Computed values

We ran TASK on oxygen vacancy near the a-HfO2/a-SiO2 interface (z = 5.5 Å into amorphous HfO2, with z = 0 at interface 1) (remark: one site in one model; a lower structure may be missing; the same calculation in HSE06 missed its lab check) and found that its E(+2/+1) − E_V, with E_V of amorphous HfO2 is 3.23 eV.
When a substitutional nitrogen impurity (N_O) in an amorphous oxide of Ga and Zn in the atomic ratio 2:1 (site average, E_F at the conduction-band edge, referenced to ½N2 and ½O2) is calculated with HISS (remark: a learned potential made the glass; not checked against measurements, and a related check on crystals missed), the defect formation energy, q = +1 is 6.76 eV and the defect formation energy, q = -1 is 3.00 eV.
We ran DFT-PBEsol on Si at the (114)[1-10] Σ9 STGB of fcc Ir (segregant areal density 0.8 nm^-2) (remark: the same calculation in r2SCAN missed its lab check; a lower structure may exist) and found that its segregation energy at the most favorable segregation site, referenced to the lowest-energy bulk Ir site (negative means segregation is favorable) is -0.89 eV.
When V_Ga near the Al2O3/GaN(0001) interface (at a depth of 0.8 Å in GaN, measured from interface 1 between its Ga face (0001) and Al2O3) is calculated with HISS (remark: one site in one model; a metastable level in HSE06; the defect moves or rebonds away from this site; includes a wider rearrangement of the stack; a broken-symmetry spin state; the same calculation in HSE06 missed its lab check), the E_t − E_v (+1/0), GaN is 2.08 eV.
When a hafnium substitutional on zirconium next to a carbon substitutional on oxygen in monoclinic zirconia (charge -1, spin 1/2, on the O site with 4 Zr at a mean 2.21 Å, about C1 symmetry, nucleus: Zr with 6 O at 2.05 to 2.31 Å and 1 C at 2.27 Å, 2.27 Å from the atom with the most spin) is calculated with DFT-HSE06 (remark: this charge is never the stable one; the isotropic part is numerically unsure by about 3 MHz; the isotropic part lacks core polarization), the smallest-magnitude principal value of the ⁹¹Zr hyperfine tensor is -68.6 MHz, the intermediate-magnitude principal value of the ⁹¹Zr hyperfine tensor is -71.6 MHz and the largest-magnitude principal value of the ⁹¹Zr hyperfine tensor is -127 MHz.
When an ordered monolayer of the aminosilane C22H49NSi (O-H* + R-SiMe2(NMe2) → O-SiMe2R* + HNMe2, R = octadecyl) on Si(111), with one OH on each top Si atom (grafting density 2.61 molecules/nm², 1 per simulation cell) is calculated with BEEF-vdW on rev-vdW-DF2 geometries (remark: this kind of calculation missed its lab check; such changes were mostly too negative), the ΔΦ (vacuum level shift, no band bending) is -0.22 eV.
When an H atom (neighbours Ga at 1.54 Å (which has 3 O); nearest O at 2.34 and 2.72 Å) at an O vacancy with one H 3.0 Å away (charge -1; as H on metal; the missing O was bonded to 3 Ga; the metals nearest to the vacant site are Ga at 1.5 Å, Ga at 1.8 Å, Ga at 2.3 Å, Ga at 3.2 Å and Ga at 3.5 Å) in am-Ga2O3 is calculated with HSE06 on r2SCAN geometries (remark: such values missed their lab check, which had only other elements; a learned potential made the glass; metals trap two of the electrons), the NQCC C_Q for ²H is 0.078 MHz and the quadrupolar asymmetry parameter η_Q is 0.05.
We ran RPBE ΔSCF on r2SCAN+rVV10 geometries on a C atom (bonded to 2 H, C and Al; C-C 1.53 Å, C-Al 2.03 Å) of intact adsorbed AlEt3 on clean (0001) surface of cobalt (coverage = 1.19/nm2) (remark: not checked against measurements; partly dissociated, with a bond stretched by over 18%; at best metastable, as a reacted form is lower) and found that its core-level C 1s binding-energy shift (relative to C bonded to 2 H, C and Al in gaseous AlEt3, after adding the adsorbate-free surface's work function) is -1.32 eV.